Computed values

wurtzite zinc oxide, Ba atom occupying a Zn lattice site, uncharged defects, mean over crystal directions / PBEsol (partly with r²SCAN force constants) + T-matrix and Boltzmann transport (remark: the same calculation in r2SCAN missed its lab check; may not be converged in the phonon mesh) / critical defect density n$_{c}$ for a 10% loss of lattice thermal conductivity (LTC) at 300 K: 4.8e+18 cm^-3 / critical defect density n$_{c}$ for a 50% loss of lattice thermal conductivity (LTC) at 300 K: 1.3e+20 cm^-3
beta-silicon nitride (P6$_{3}$/m), As atom occupying a Si lattice site, q = -3, As relaxed off-site to a vacancy–interstitial-like geometry, no electron–phonon scattering, isotropic average / PBEsol (partly with r²SCAN force constants) + T-matrix and Boltzmann transport (remark: the same calculation in r2SCAN missed its lab check on dopants that give free carriers; the defect's scattering is probably a little low; this method makes the pure crystal's conductivity far too high; a defect's relative effect may be much too large) / critical defect density n$_{c}$ for a 10% loss of lattice thermal conductivity (LTC) at 300 K: 2.3e+18 cm^-3 / critical defect density n$_{c}$ for a 50% loss of lattice thermal conductivity (LTC) at 300 K: 3e+19 cm^-3
diamond cubic Si (Fd-3m), interstitial Ta, charge +2, 3 unpaired electrons, no free-carrier scattering / HSE06 (partly with r²SCAN force constants) + T-matrix and Boltzmann transport (remark: the same calculation in r2SCAN missed its lab check on dopants that give free carriers; leaves out scattering by the defect's spin or reorientation) / critical defect density n$_{c}$ for a 10% loss of lattice thermal conductivity (LTC) at 300 K: 1.6e+18 cm^-3 / critical defect density n$_{c}$ for a 50% loss of lattice thermal conductivity (LTC) at 300 K: 2.8e+19 cm^-3
3C-SiC (F-43m), interstitial Co, charge +1, 2 unpaired electrons, no free-carrier scattering / HSE06 (partly with r²SCAN force constants) + T-matrix and Boltzmann transport (remark: the same calculation in r2SCAN missed its lab check on dopants that give free carriers; the defect's scattering is probably a little low; leaves out scattering by the defect's spin or reorientation; may not be converged in the phonon mesh; from a small supercell, whose images affect the defect strongly) / critical defect density n$_{c}$ for a 10% loss of lattice thermal conductivity (LTC) at 300 K: 2.1e+18 cm^-3 / critical defect density n$_{c}$ for a 50% loss of lattice thermal conductivity (LTC) at 300 K: 5.1e+19 cm^-3
ZnTe (F-43m), F on Te's site, charge +1, F relaxed off the site, no free-carrier scattering / r²SCAN + T-matrix and Boltzmann transport (remark: this method missed its lab check on dopants that give free carriers; the defect's scattering is probably a little low) / critical defect density n$_{c}$ for a 10% loss of lattice thermal conductivity (LTC) at 300 K: 3.8e+18 cm^-3 / critical defect density n$_{c}$ for a 50% loss of lattice thermal conductivity (LTC) at 300 K: 5.1e+19 cm^-3
ZnInGaO4 (R3m), vacancy on O's site, ordered model, (3 Ga + 1 Zn)-coordinated O site, neutral, averaged over directions / PBEsol (partly with r²SCAN force constants) + T-matrix and Boltzmann transport (remark: the same calculation in r2SCAN missed its lab check; the real, disordered material conducts heat much less well; a lower structure may have been missed; this charge state may not be the stable one) / critical defect density n$_{c}$ for a 10% loss of lattice thermal conductivity (LTC) at 300 K: 6.3e+19 cm^-3
corundum-type gallium(III) oxide, Mg atom occupying a Ga lattice site, +1 charge state, excluding phonon scattering by free carriers, isotropic average / r²SCAN + T-matrix and Boltzmann transport (remark: this method missed its lab check on dopants that give free carriers; the defect's scattering is probably a little low) / critical defect density n$_{c}$ for a 10% loss of lattice thermal conductivity (LTC) at 300 K: 6.6e+19 cm^-3 / critical defect density n$_{c}$ for a 50% loss of lattice thermal conductivity (LTC) at 300 K: 9.8e+20 cm^-3
zinc-blende ZnSe, Si atom occupying a Se lattice site, uncharged, 2 unpaired e⁻ / r²SCAN + T-matrix and Boltzmann transport (remark: this method missed its lab check; leaves out scattering by the defect's spin or reorientation; rough, as its electronic state depends on the k-points) / critical defect density n$_{c}$ for a 10% loss of lattice thermal conductivity (LTC) at 300 K: 4.4e+18 cm^-3 / critical defect density n$_{c}$ for a 50% loss of lattice thermal conductivity (LTC) at 300 K: 1e+20 cm^-3
zinc-blende gallium phosphide (F$\bar{4}$3m), Al interstitial, defects of charge +1, ignoring scattering from mobile carriers / PBEsol (partly with r²SCAN force constants) + T-matrix and Boltzmann transport (remark: the same calculation in r2SCAN missed its lab check on dopants that give free carriers; the defect's scattering is probably a little low; may not be converged in the phonon mesh) / critical defect density n$_{c}$ for a 10% loss of lattice thermal conductivity (LTC) at 300 K: 1.6e+18 cm^-3 / critical defect density n$_{c}$ for a 50% loss of lattice thermal conductivity (LTC) at 300 K: 3.1e+19 cm^-3
wurtzite beryllium oxide (P6$_{3}$mc), N interstitial, -1 charge state, excluding phonon scattering by free carriers, isotropic average / HSE06 (partly with r²SCAN force constants) + T-matrix and Boltzmann transport (remark: the same calculation in r2SCAN missed its lab check on dopants that give free carriers; the defect's scattering is probably a little low) / critical defect density n$_{c}$ for a 10% loss of lattice thermal conductivity (LTC) at 300 K: 6.2e+18 cm^-3 / critical defect density n$_{c}$ for a 50% loss of lattice thermal conductivity (LTC) at 300 K: 7e+19 cm^-3
zinc-blende boron phosphide (F$\bar{4}$3m), Ni atom occupying a B lattice site, defects of charge +1, ignoring scattering from mobile carriers / r²SCAN + T-matrix and Boltzmann transport (remark: this method missed its lab check on dopants that give free carriers; rough, as its electronic state depends on the k-points) / critical defect density n$_{c}$ for a 10% loss of lattice thermal conductivity (LTC) at 300 K: 6.4e+17 cm^-3 / critical defect density n$_{c}$ for a 50% loss of lattice thermal conductivity (LTC) at 300 K: 1.5e+19 cm^-3
cubic diamond (carbon), I on a lattice site, net charge: +2, unpaired electrons: 1, free-carrier scattering omitted / HSE06 (partly with r²SCAN force constants) + T-matrix and Boltzmann transport (remark: the same calculation in r2SCAN missed its lab check on dopants that give free carriers; leaves out scattering by the defect's spin or reorientation; from a small supercell, whose images affect the defect strongly) / critical defect density n$_{c}$ for a 10% loss of lattice thermal conductivity (LTC) at 300 K: 6.3e+17 cm^-3 / critical defect density n$_{c}$ for a 50% loss of lattice thermal conductivity (LTC) at 300 K: 9.3e+18 cm^-3
wurtzite aluminum nitride, Co atom occupying an Al lattice site, q = +1, S = 5/2, without phonon–carrier scattering, orientational average / PBEsol (partly with r²SCAN force constants) + T-matrix and Boltzmann transport (remark: the same calculation in r2SCAN missed its lab check on dopants that give free carriers; the defect's scattering is probably a little low; leaves out scattering by the defect's spin or reorientation) / critical defect density n$_{c}$ for a 10% loss of lattice thermal conductivity (LTC) at 300 K: 8.4e+18 cm^-3 / critical defect density n$_{c}$ for a 50% loss of lattice thermal conductivity (LTC) at 300 K: 1.2e+20 cm^-3
bixbyite In2O3 (Ia-3), interstitial Ni, charge +2, 2 unpaired electrons, no free-carrier scattering / r²SCAN + T-matrix and Boltzmann transport (remark: this method missed its lab check on dopants that give free carriers; the defect's scattering is probably a little low; leaves out scattering by the defect's spin or reorientation) / critical defect density n$_{c}$ for a 10% loss of lattice thermal conductivity (LTC) at 300 K: 5.8e+19 cm^-3
diamond-cubic Ge (Fd-3m), Co on Ge's site, neutral, 1 unpaired electron / HSE06 (partly with r²SCAN force constants) + T-matrix and Boltzmann transport (remark: the same calculation in r2SCAN missed its lab check; leaves out scattering by the defect's spin or reorientation; from a small supercell, whose images affect the defect strongly) / critical defect density n$_{c}$ for a 10% loss of lattice thermal conductivity (LTC) at 300 K: 5.6e+18 cm^-3 / critical defect density n$_{c}$ for a 50% loss of lattice thermal conductivity (LTC) at 300 K: 1.1e+20 cm^-3